crystal, symmetry, case, method, remark, result
tetragonal NbTi₃Zn₂, P4/mmm, -, optB86b-vdW, doubtful: it includes the strain energy of another functional's geometry, heat of formation -0.1 eV per atom
monoclinic Ca₂O₈Pb₃, C2/m, -, r2SCAN, without LO-TO splitting, highest optical phonon frequency at Γ 555 1/cm
hexagonal HfTi₂, P6̄2m, -, GAM, -, calculated E_gap 0.0 eV
Sc2MnAgC, P4/mmm, +0.5% uniaxial strain along [001], r2SCAN, -, cell volume per atom 16 Å3/atom
ZrTi2S3Se3, P3m1, -, HSE06+D3(BJ), -, calculated E_gap 0.4 eV
PrRuSi, P4/nmm, -, MS-B86bl, -, DOS within ~0.2 eV of EF 0.748 states/eV per atom
tetragonal Au₅LaZn, I4̄m2, -, HSE12s+SOC, -, calculated E_gap 0.0 eV
rhombohedral ordered In₀.₇₅Ga₀.₂₅Se, R3m, (0001) in-plane biaxial strain of +3%, evGW0@r2SCAN, -, calculated minimum direct energy gap 0.596 eV
MgAg2SnSe4, I-42m, +1% biaxial strain in the (100) plane, HSEsol, -, cell volume per atom 27 Å3/atom
tetragonal Al₂LaPt₂, I4/mmm, -, PBEsol, -, minimum optical phonon frequency ω_min at the Γ point (imaginary modes negative) 91.23 1/cm; basal-plane ρe-ph at 300 K 17.40 μΩ cm; phonon-induced electrical resistivity in the c direction at 300 K 41.53 μΩ cm; electron-phonon coupling strength λ 0.626; electronic mean free path ℓ at 300 K 4.923 nm
monoclinic CaIn₂O₄, P2₁/m, -, MACE-MPA-0 (machine-learned potential), -, cell volume per atom 15 Å3/atom
Al8As7Sb, P-4m2, -, GFN1-xTB (tight binding), -, minimum optical phonon frequency ω_min at the Γ point (imaginary modes negative) 29.39 1/cm